Calculated properties

atomic O adsorbed on α-cristobalite SiO2(101) with 2.4 OSiMe3 and 2.4 OH per nm², 0.61/nm² coverage by r²SCAN+rVV10 (remark: distant slab atoms move, so it may depend on the cell's size; one of several forms of this termination; at best metastable, as a reacted form is lower in r2SCAN+rVV10; a bond of the surface opens) -> substrate deformation energy E_def,sub 3.47 eV, interaction energy between the distorted adsorbate and distorted surface -4.96 eV, non-local dispersion part of the adsorption energy -0.08 eV, adsorption-induced change in zero-point energy 0.10 eV, largest harmonic wavenumber of the adsorbed species 945 cm⁻¹
the gas-phase dissociative electron attachment e⁻ + n-Si4H10 → SiH3SiHSiH2SiH3 + H⁻, parent molecule: tetrasilane by PBE0-D3(BJ)//ωB97X-D3(BJ) (remark: not checked against measurements) -> 0 K thermochemical limit for the reaction 2.87 eV